Within r2SCAN+rVV10//rev-vdW-DF2, CHNH₂(ads) → CHNH(ads) + H(ads) on ε-TaN(101̄1) (N termination) (remark: the same calculation in rev-vdW-DF2 missed its lab check) is found to have an ETS − EIS, with the adsorbed reactant as initial state of 0.76 eV. Within DFT-r2SCAN, C on O's site next to Sr on Hf's site in monoclinic HfO2 (P21/c) (charge +4, at a 3-fold site of O, C1 symmetry, local vibrational mode: the 4th highest of 4) (remark: its lab check passed, but had no case like this; may lie within the host's longitudinal optical band) is found to have a wave number within the harmonic approximation of 850 cm⁻¹ and a vibrational frequency in the harmonic approximation with the defect's C labelled as ¹³C rather than ¹²C of 829 cm⁻¹. A missing Al atom in tetragonal Os₂Al₃ (I4/mmm, tetragonal) (aluminum site, Wyckoff 2a) was studied in r2SCAN + defect scattering theory (remark: not checked against measurements; spin-orbit coupling would change it), where its average residual resistivity per at.% over crystal directions, dilute limit equals 36.8 μΩ cm per at.%, its a-axis residual resistivity per atomic percent in the dilute limit equals 15.1 μΩ cm per at.% and its dilute-limit defect resistivity per at.% for current along c equals 80.1 μΩ cm per at.%. Within scalar-relativistic Hartree-Fock, the isolated neutral Si–Ni diatomic system (lowest electronic state found, relative to the separated-atom limit) (remark: not checked against measurements) is found to have an E_int at R = 1.8 Å of 2.332 eV. Within rev-vdW-DF2, H₂ adsorbed on HfN(100) exposing both Hf and N atoms (remark: this method missed its lab check on binding energies; the program warned about an electronic state) is found to have a Gibbs free energy change on adsorption (harmonic) at 200 °C and 10 Pa of 0.72 eV, a Gibbs free energy change on adsorption (harmonic) at 300 °C and 10 Pa of 0.89 eV and a Gibbs free energy change on adsorption (harmonic) at 400 °C and 10 Pa of 1.06 eV. Within r2SCAN-D4//ωB97X-D3(BJ), the electron-attachment-induced cleavage of vapor-phase CH₂ClBr into neutral CH₂Cl and the atomic bromine anion (remark: not checked against measurements) is found to have a thermodynamic threshold energy at 0 K of -0.75 eV. Within rev-vdW-DF2, SiF on Si-terminated C54 TiSi₂(111) with 17.6 preadsorbed Si atoms per nm² (supercell area of 1.36 nm²) (remark: the surface itself rearranges; the layer rearranges into a lower form than its reference; the layer has a lower arrangement that the search missed; the search may have missed a lower arrangement of the layer) is found to have a net Bader charge of the adsorbate of 0.04 e, a change in surface work function after adsorption of 0.27 eV and a maximum harmonic vibrational wavenumber of the adsorbate of 797 cm⁻¹. sphalerite-type AlN with La occupying 16.7% of the cation sublattice (stress-free, Al₄₀La₈N₄₈ SQS supercell, one configuration) was studied in HSE06 on r2SCAN+rVV10 geometries (remark: not checked against measurements), where its valence band top measured from that of the wurtzite phase, using anion alignment equals -0.08 eV and its conduction band minimum relative to that of the wurtzite phase, anion-aligned equals -0.16 eV. Within r2SCAN+rVV10, La-substituted polar orthorhombic Hf₀.₅Zr₀.₅O₂ with La on 18.8% of cation sites and 4.69% of the O sites vacant to compensate it (stress-free, Hf₁₃Zr₁₃La₆O₆₁ SQS supercell, one configuration) (remark: not checked against measurements; the polar phase is strongly distorted) is found to have a lattice parameter a of 5.293 Å, a unit-cell dimension along the b axis of 5.142 Å and a unit-cell parameter c of 5.201 Å. water attack on cluster-modeled SiO₂ (SiF₃-OSiH₃) with Si-O bond rupture in aqueous solution (model with 3 extra explicit waters, reacting associatively in pure water) was studied in r2SCAN-D4/SMD//B3LYP-D4 (remark: this method missed its lab check; the change with temperature is unreliable), where its log10(k_Eyring/s⁻¹) per bond at 80 °C in pure water equals 7.8 and its log10(k_Eyring/s⁻¹) per bond at 160 °C in pure water equals 7.4. Within ωB97X-D3(BJ), the product complex of the gas-phase silylation Ru(EtCp)(dmpd) + SiH4 → Ru(SiH3)(dmpd) + EtCpH (singlet; EtCpH: 1-ethylcyclopentadiene, dmpd: 2,4-dimethylpentadienyl) is found to have a d(H–C) for the bond formed by the reaction of 1.10 Å and a H–C Mayer BO (bond made in the reaction) of 0.94. Within harmonic transition-state theory on r2SCAN+rVV10//rev-vdW-DF2, SiClF₂* → SiF₂* + Cl* on the Si-terminated NbSi₂(101̄2) surface (remark: the same calculation in rev-vdW-DF2 missed its lab check on barriers) is found to have a log10 of the rate constant of the forward reaction in s⁻¹ at 200 °C of 10.7, a log10 of the rate constant of the forward reaction in s⁻¹ at 300 °C of 11.0, a log10 of the rate constant of the forward reaction in s⁻¹ at 400 °C of 11.2 and a 300 °C reverse rate constant per site at unit coverages, log10(k/s⁻¹) of 7.9. Within r2SCAN+rVV10, polar orthorhombic (Pca21) HfO₂ with 12.5% Ce on the cation sites, the dopants filling adjacent cation planes in turn, normal to the a axis (relaxed lattice, Hf₂₈Ce₄O₆₄ simulation cell) is found to have an effective number of nearest neighbors of Ce of 6.7, a mean bond length of cerium atoms of 2.261 Å, an effective number of nearest neighbors of Hf of 6.8, a mean bond length of hafnium atoms of 2.137 Å, an effective number of nearest neighbors of O of 3.4 and a mean bond length of oxygen atoms of 2.147 Å. Within rev-vdW-DF2, AlMe2(OiPr) adsorbed on Mo(110), with half a layer of O in threefold hollows (2×1) (coverage 0.89 per nm², intact) (remark: not checked against measurements; counts from the monomer, though the vapour can be largely dimers; at best metastable, as a reacted form is lower in r2SCAN+rVV10) is found to have an adsorption energy (negative if bound) of -2.15 eV. the reaction CHC(O)O* + O* → CC(O)O* + OH* on Ru(10-15) was studied in r2SCAN+rVV10//rev-vdW-DF2 (remark: the same calculation in rev-vdW-DF2 missed its lab check), where its barrier height from the separately adsorbed reactants equals 1.83 eV. Within scalar-relativistic ωB97M-V, an isolated system of two neutral iridium atoms (lowest electronic state found, head-on collision, vs. center-of-mass energy) (remark: not checked against measurements) is found to have an internuclear separation at closest approach for E = 1000 eV of 0.775 Å and an internuclear separation at closest approach for E = 3000 eV of 0.587 Å. Within transition-state theory on rev-vdW-DF2//r2SCAN+rVV10 (no better than guessing on published processes), the initial uptake of bis(ethylcyclopentadienyl)ruthenium after the inhibitor 1,2-ethanedithiol (100 Pa; a layer with a one-molecule gap in each cell wherever it stays) on bare Ru(0001) versus methylated amorphous SiO2 (a model of SiOCH), with 2.8 Si-CH3 and 1.4 OH per nm² (precursor at 10 Pa) (remark: this method missed its lab check on sticking probabilities; first steps on ideal surfaces, not a film's selectivity; one patch of a glass that a learned potential made; the slab may have a lower form; this approach missed its lab check on selectivity; uptake on Ru(0001) may be too high; uptake on SiOCH may be too high) is found to have an orders of magnitude by which uptake on Ru(0001) is faster than on SiOCH at 250 °C of 17.7 and an orders of magnitude by which uptake on Ru(0001) is faster than on SiOCH at 350 °C of 14.6. Within CCSD(T)//PBE0-D3(BJ), the gas-phase reaction Sb(OtBu)3 → Sb(OH)(OtBu)2 + Me2C=CH2 (remark: not checked against measurements) is found to have a single-step barrier height in enthalpy at 298 K of 232.1 kJ/mol. Within DD-PBE0 on r2SCAN geometries, an interstitial Ga atom in phosphosilicate glass with P/Si ratio 1/8 (net charge +1, Fermi energy at midgap, cell average over ground-state sites) (remark: not checked against measurements; the glass is a bond-switching model) is found to have a solution energy relative to a free gallium atom of -2.64 eV. A vacancy of O next to a vacancy of O in wurtzite BeO (P63mc) (charge 0) was studied in DFT-r2SCAN (remark: leaves out electrons in basins with no nucleus), where its q_Bader(O) for one atom 3.3 Å from the defect center equals -1.74 e, its q_Bader(O) for one atom 3.4 Å from the defect center equals -1.74 e, its q_Bader(O) for one atom 3.5 Å from the defect center equals -1.74 e and its O Bader charge averaged over 4 atoms located 3.9 Å from the center of the defect equals -1.74 e. Within DFT-r2SCAN, wurtzite-type GaN with lanthanum substituted on 8.33% of the cation sites (single-domain (0001) epitaxial film, -2% biaxial strain, alloy modeled by one Ga₄₄La₄N₄₈ SQS) (remark: the same calculation in r2SCAN+rVV10 missed its lab check) is found to have a d33,f (clamped film, out-of-plane) of 1.66 pm/V. RhAl(110) slab with Al/Rh termination carrying adsorbed Al(CH₃CH(CH₂)CH₃)3 was studied in rev-vdW-DF2 (remark: this method missed its lab check on binding energies; some starts fell apart, so it may be short-lived), where its Gibbs free energy change on adsorption (harmonic) at 200 °C and 10 Pa equals -0.31 eV, its Gibbs free energy change on adsorption (harmonic) at 300 °C and 10 Pa equals 0.00 eV and its Gibbs free energy change on adsorption (harmonic) at 400 °C and 10 Pa equals 0.31 eV. monoclinic ZrO₂, space group P21/c (coherent with the (101) plane of the polar phase at +2% biaxial strain, in its own most stable orientation) was studied in DFT-PBEsol (remark: not checked against measurements), where its mean static relative permittivity at constant strain equals 21.1, its static permittivity normal to the film (at fixed strain, with its long axis at about 45° to the film's normal, its twofold axis in the film's plane and the normal within its obtuse angle) equals 22.8, its orientationally averaged ε∞ equals 5.47, its smallest principal static relative permittivity, strain-clamped equals 18.5, its ε2^S (static, ε1^S ≤ ε2^S ≤ ε3^S, principal values) equals 20.9 and its largest principal low-frequency dielectric constant, clamped (fixed strain) equals 23.8. Within rev-vdW-DF2, Al(CH₃)₂Cl(ads) on Ni(111) (remark: a bond is so stretched that an adsorbate may be little more than its pieces; a pose with a barely broken bond is lower; some starts fell apart, so it may be short-lived) is found to have a d(Al_ads–Ni_surf), shortest of 2.33 Å, a d(C_ads–Ni_surf), shortest of 2.14 Å, a d(Cl_ads–Ni_surf), shortest of 2.29 Å and a max. Al-C bond length (adsorbate) of 2.13 Å.